Computed values

| Formula | Space group | Case | Method | Mean distance from V to its 6 nearest neighbours [Å] |
|---|---|---|---|---|
| VMoP₂ | Pmc2₁ | (2+2) SL | DFT-r2SCAN | 2.395 |